formula; space group; case; method; remark; surface formation energy [J m⁻²]
L11 NiCu; R-3m; (10-10) surface, 3.5 Å film; GGA-PBEsol; doubtful: it includes the strain energy of another functional's geometry; 2.74